{"compound": "NaV2O5", "space_group": "Pmmn", "system": "at 3 GPa", "method": "DFT (PBEsol)", "net magnetization [Bohr magnetons per atom]": 0.12}
{"compound": "Mn₃Co", "space_group": "P4/mmm, No. 123", "method": "DFT (PBE)", "remark": "doubtful", "net magnetization [Bohr magnetons per atom]": 1.45}
{"compound": "LiVS₂", "space_group": "C2/m, No. 12", "method": "DFT (LDA)", "net magnetization [Bohr magnetons per atom]": 0.00}
{"compound": "MnFe2Co4Ni5", "space_group": "Pmmm", "system": "+3.6% uniaxial strain along [001]", "method": "vdW-DF", "net magnetization [Bohr magnetons per atom]": 1.40}
{"compound": "Pt₂Fe₃", "space_group": "I4/mmm, No. 139", "method": "DFT (PBEsol)", "net magnetization [Bohr magnetons per atom]": 1.80}
{"compound": "fcc Co", "system": "magnetic ordering: ferromagnetic", "method": "DFT (PBE)", "net magnetization [Bohr magnetons per atom]": 1.63, "experimental value": "Co (close-packed cubic, Fm-3m): saturation moment per atom 1.7 μB"}
{"compound": "LiMnPO4", "space_group": "Fdd2", "method": "PW91", "remark": "not the ground state", "net magnetization [Bohr magnetons per atom]": 0.71}
{"compound": "Co₄NiAl₅", "space_group": "P4/m, No. 83", "system": "-1.2% (001) biaxial strain", "method": "PW91", "net magnetization [Bohr magnetons per atom]": 0.11}
{"compound": "BaMn6Ni3P5", "space_group": "P63/mmc", "method": "DFT (PBE)", "net magnetization [Bohr magnetons per atom]": 0.37}
{"compound": "Fe₂CoNi", "space_group": "P4/mmm, No. 123", "system": "+1% (001) biaxial strain", "method": "DFT (PBEsol)", "net magnetization [Bohr magnetons per atom]": 1.99}
{"compound": "Sr₂RuNbO₆", "space_group": "I4/m, No. 87", "system": "-1.6% (001) biaxial strain", "method": "DFT (r2SCAN)", "net magnetization [Bohr magnetons per atom]": 0.10}
{"compound": "ScCrB₂O₆", "space_group": "R3̄, No. 148", "method": "DFT (r2SCAN)", "net magnetization [Bohr magnetons per atom]": 0.30}